{"formula": "anatase-phase TiO2", "case": "(100) film at 0% biaxial strain, space group I41/amd, the ideal anatase cell's axes, single domain at 0 K and fixed strain", "xc": "r²SCAN+rVV10 with PBEsol's Born charges and ε∞", "remark": "this method missed its lab check", "isotropic average of the static dielectric tensor": 47.7, "static dielectric constant ε_s normal to the film plane": 57.6, "static k-value in the a direction": 57.6, "static permittivity ε_b": 57.8, "static ε_r along c": 27.7}
{"formula": "anatase TiO2", "case": "(001) film strained 50% of the way to the lattice of CaRuO3, space group I41/amd, the ideal anatase cell's axes a ≤ b, single domain at 0 K and fixed strain", "xc": "DFT (PBEsol)", "remark": "the same calculation in r2SCAN+rVV10 missed its lab check", "isotropic average of the static dielectric tensor": 58.1, "static dielectric constant ε_s normal to the film plane": 29.4, "static k-value in the a direction": 72.5, "static permittivity ε_b": 72.5, "static ε_r along c": 29.4}
{"formula": "monoclinic (P21/c) HfO2 with Yb on 18.8% of the cation sites and compensating vacancies on 4.69% of the O sites", "case": "stress-free, one quasi-random Hf26Yb6O61 cell", "xc": "DFT-LDA", "direction-averaged clamped-strain static permittivity": 16.5, "lowest eigenvalue of the clamped static dielectric tensor": 14.6, "intermediate principal value of the clamped static dielectric tensor": 16.8, "highest principal component of the static clamped-strain permittivity": 17.9}
{"formula": "monoclinic (P21/c) HfO2 with Gd on 3.12% of the cation sites, Sc on 3.12% of the cation sites and compensating vacancies on 1.56% of the O sites", "case": "stress-free, one quasi-random Hf30GdScO63 cell", "xc": "r2SCAN meta-GGA", "direction-averaged clamped-strain static permittivity": 17.5, "lowest eigenvalue of the clamped static dielectric tensor": 14.7, "intermediate principal value of the clamped static dielectric tensor": 18.2, "highest principal component of the static clamped-strain permittivity": 19.6}
{"formula": "m-phase HfO2 (P21/c) with a titanium content of 25% of all cations", "case": "stress-free, one quasi-random Hf24Ti8O64 cell", "xc": "DFT (PBEsol)", "direction-averaged clamped-strain static permittivity": 22.5, "lowest eigenvalue of the clamped static dielectric tensor": 17.1, "intermediate principal value of the clamped static dielectric tensor": 23.2, "highest principal component of the static clamped-strain permittivity": 27.1}
{"formula": "P21/c ZrO2 with 3.12% of the cations replaced by La and 3.12% by Ta", "case": "stress-free, one quasi-random Zr30LaTaO64 cell", "xc": "r2SCAN meta-GGA", "direction-averaged clamped-strain static permittivity": 20.9, "lowest eigenvalue of the clamped static dielectric tensor": 17.0, "intermediate principal value of the clamped static dielectric tensor": 21.9, "highest principal component of the static clamped-strain permittivity": 23.8}
{"formula": "Er-substituted m-phase Hf0.5Zr0.5O2 (P21/c) with an Er cation fraction of 6.25% and a compensating O-vacancy fraction of 1.56%", "case": "clamped to the polar phase's (111) plane at 0% biaxial strain, in its own lowest orientation, one quasi-random Hf15Zr15Er2O63 cell", "xc": "r2SCAN meta-GGA", "remark": "not checked against measurements; the monoclinic phase is strongly distorted", "direction-averaged clamped-strain static permittivity": 25.3, "clamped static ε_⊥, with the long axis at approx. 55° and the twofold axis at approx. 55° to the film normal and the normal within its acute angle": 23.3, "mean electronic dielectric constant": 4.63, "lowest eigenvalue of the clamped static dielectric tensor": 17.1, "intermediate principal value of the clamped static dielectric tensor": 23.9, "highest principal component of the static clamped-strain permittivity": 34.9}
{"formula": "Si+Ce co-substituted HfO2 with the tetragonal P42/nmc structure (cation-site fractions: 6.25% Si, 6.25% Ce)", "case": "stress-free, one quasi-random Hf28Si2Ce2O64 cell", "xc": "DFT-LDA", "remark": "the same calculation in r2SCAN+rVV10 missed its lab check; the tetragonal cell is distorted, and is tetragonal only on average; the cell is held, and may deform if free; linear only in small fields", "direction-averaged clamped-strain static permittivity": 35.9, "lowest eigenvalue of the clamped static dielectric tensor": 19.4, "intermediate principal value of the clamped static dielectric tensor": 39.6, "highest principal component of the static clamped-strain permittivity": 48.8}
{"formula": "polar Pca2₁ orthorhombic HfO2", "case": "(101) film at +2% biaxial strain", "xc": "DFT (PBEsol)", "remark": "not checked against measurements", "direction-averaged clamped-strain static permittivity": 24.7, "through-thickness static dielectric constant at fixed strain": 21.6, "mean electronic dielectric constant": 5.13, "ε_11^S (static, a = long axis)": 20.9, "ε_b at fixed strain (static)": 28.6, "ε_33^S (static, polar axis c)": 24.5}
{"formula": "tetragonal (P42/nmc) ZrO2 with Ce on 6.25% of the cation sites", "case": "clamped to the polar phase's (111) plane at -3% biaxial strain, in its own lowest orientation, one quasi-random Zr30Ce2O64 cell", "xc": "DFT-LDA", "remark": "the same calculation in r2SCAN+rVV10 missed its lab check; the tetragonal cell is distorted, and is tetragonal only on average", "direction-averaged clamped-strain static permittivity": 29.0, "clamped out-of-plane static dielectric constant, with the fourfold axis tilted about 55° from the normal": 30.2, "lowest eigenvalue of the clamped static dielectric tensor": 18.8, "intermediate principal value of the clamped static dielectric tensor": 32.8, "highest principal component of the static clamped-strain permittivity": 35.3}
{"formula": "charge-compensated P-doped monoclinic HfO2 (P21/c) with P on 12.5% of the metal sites and metal vacancies on 3.12% of the metal sites", "case": "stress-free, one quasi-random Hf27P4O64 cell", "xc": "DFT-LDA", "direction-averaged clamped-strain static permittivity": 16.8, "lowest eigenvalue of the clamped static dielectric tensor": 14.6, "intermediate principal value of the clamped static dielectric tensor": 16.5, "highest principal component of the static clamped-strain permittivity": 19.3}
{"formula": "P42/nmc tetragonal Hf0.75Zr0.25O2, Al on 12.5% of cation sites, compensating O vacancies on 3.12% of O sites", "case": "stress-free, one quasi-random Hf21Zr7Al4O62 cell", "xc": "r2SCAN meta-GGA", "remark": "the same calculation in r2SCAN+rVV10 missed its lab check; the tetragonal cell is distorted, and is tetragonal only on average", "direction-averaged clamped-strain static permittivity": 33.6, "lowest eigenvalue of the clamped static dielectric tensor": 18.8, "intermediate principal value of the clamped static dielectric tensor": 29.5, "highest principal component of the static clamped-strain permittivity": 52.4}